Computed values

PBEsol ΔSCF on r²SCAN+rVV10 geometries gives a C atom (in C4H14N3Sn; bonded to 3 H and N; one of 4 alike) of the adsorbed product of the step O-Sn(NMe2)3* + NH3 → O-Sn(NH2)(NMe2)2* + HNMe2 (earlier: Sn(NMe2)4 binds at O-H and loses NMe2 as HNMe2) on OH-terminated α-cristobalite SiO2(101) bearing 4.9 single Si–OH groups per square nanometer (adsorbed at a surface density of 0.61 × 10¹⁴ per cm²) (remark: its lab check passed, but had no case like this; the product may have lower forms) a C 1s BE (vs. E_vac of the adsorbate-free surface, one-point calibration to experiment) of 291.29 eV.